First-principles data

Calculations on Co on Ga's site in GaAlSb2 in P-4m2 (an ordered alloy) with DD-RSH-CAM (remark: a further charge may be stable; this method missed its lab check) yield a highest stable charge state of 0.00 e and a lowest stable charge state of -1 e.

With DD-PBE0 on HSE06 geometries, we obtain for the Al–Al complex (AlY–AlY) in cubic O3Y2 in Ia-3 (charge -1, spin 1/2, on the Y site with 6 O at a mean 2.28 Å and the Y site with 6 O at a mean 2.28 Å, about C1 symmetry, nucleus: Al with 4 O at 1.81 to 1.89 Å, part of the defect, 6.27 Å from the atom with the most spin) a quadrupole coupling constant C_Q(²⁷Al) of -6.23 MHz and a local spin population from Voronoi analysis of 0.000 electrons.

With LC-ωPBE-D3(BJ)/SMD//B3LYP-D4, we obtain for the aqueous oxidation of the Si-Si bond of Si(OH)3-SiH2BH3⁻ (a cluster model of boron-doped silicon) by peracetic acid (3 more waters included explicitly, 1 mol dm⁻³ etchant, oxidation proceeds stepwise) (remark: this method missed its lab check) a free energy of the pre-reaction complex with respect to the isolated reactants at 25 °C of 16.3 kJ/mol, a ΔG of TS1 for Si-O bond formation at 25 °C with respect to the separate reactants of 93.9 kJ/mol, a G_rel of the 1st intermediate (adduct, T = 25 °C, referenced to separated reactants) of 92.7 kJ/mol, a ΔG of the second intermediate vs. separated reactants (adduct, 25 °C) of 66.2 kJ/mol, a Gibbs energy of the third transition state relative to the separated reactants (Si-O forms, Si-Si breaks, O-O breaks and 2 H transfers, 25 °C) of 98.8 kJ/mol and a G(product complex) − G(separated reactants) at 25 °C of -533.0 kJ/mol.

Calculations on the reaction Ru(cymene)(chd)* + O* → Ru(cyclo[C(CH(CH2)(CH3))CHCHC(CH3)CHCH])(chd)* + OH* on Ru(10-15) precovered with 5.9 O per nm² (1.69 nm² cell, chd: 1,3-cyclohexadiene, cymene: p-cymene) with harmonic transition-state theory on optB88-vdW//rev-vdW-DF2 (remark: the same calculation in rev-vdW-DF2 missed its lab check on clean surfaces' barriers; the layer rearranges into a higher form than its reference, and a lower one may exist; an adsorbate's ring lies on the surface, and has nearly left its metal; an adsorbed state may be short-lived; it may split as it lands; the barrier may be far too high, as the path may not begin at the reactant's lowest pose; the search may have missed a lower arrangement of the layer; may be too fast, as any rise to the separated fragments isn't counted) yield a lg(k_f/s⁻¹) at 200 °C, site-normalised, unit coverages of -4.8, a lg(k_f/s⁻¹) at 300 °C, site-normalised, unit coverages of -1.8 and a lg(k_f/s⁻¹) at 400 °C, site-normalised, unit coverages of 0.4.